Crystal, Symmetry, Method, Remark, Net moment [μB/atom]
Sc4NiPt6Ga6, Im-3m, r²SCAN, -, 0.0
PtLuGe, P-6m2, r²SCAN, -, 0.0
NbOsLi2O6, Pc, r²SCAN, -, 0.0
SnBa3Se3Cl2, P6_3/mcm, r2SCAN+rVV10, -, 0.0
CrNiF6, I4/m, HSE06, -, 0.5
LuBO3, P2_12_12_1, PBE, -, 0.0
VLiO3, C2/c, r2SCAN+rVV10, -, 0.0
MgBF4I, P4_2/ncm, r²SCAN, -, 0.0
ordered CsMg0.5Hg0.5F3, R-3m, HSEsol, -, 0.0
Mn4Cu2Te5, C2, r²SCAN, -, 0.0
Fe9Mn4Mg3As8, P4mm, r²SCAN, -, 0.3
IrGdSi, Pnma, r²SCAN, -, 2.4
SnBeF4, P2_1/m, HSE06+D3, -, 0.0
PbBaTl2Te4, I-42m, r2SCAN+rVV10, -, 0.0
Y3MnAu5, R-3, PBE, -, 0.0
MoSb2O6, Fmm2, r2SCAN+D4, -, 0.0
Fe7O9F3, R3, r2SCAN+U, -, 0.3
PtCo2Ti2, Cmcm, r²SCAN, -, 0.0
CuNb7, R-3m, r²SCAN, -, 0.0
Fe2MnS4, R3m, r2SCAN+rVV10, -, 0.6
CoFeMoP, I-42m, PBE, -, 0.5
Li4Co3O10P2, C2, r2SCAN+U, -, 0.0
KCaMnO4, Cm, r2SCAN+U, -, 0.0
ZrCoCl5F, P1, r2SCAN+U, the magnetic order is undecided, 0.4